| formula | system | theory | principal ¹³C hyperfine coupling constant of smallest magnitude [MHz] | ¹³C hyperfine principal value A2 (intermediate in magnitude) [MHz] | ¹³C hyperfine tensor eigenvalue with the largest absolute value [MHz] | core-polarization contribution to the ¹³C isotropic hyperfine coupling constant [MHz] |
|---|---|---|---|---|---|---|
| diamond (carbon) | B-vacancy complex (B_C–V_C), charge -1, spin 1, about C3v symmetry, nucleus: C with 4 C at 1.50 to 1.55 Å, 1.5 Å from the atom with the most spin, mean of 6 alike | HSE06 | -4.85 | -7.81 | -8.26 | 0.67 |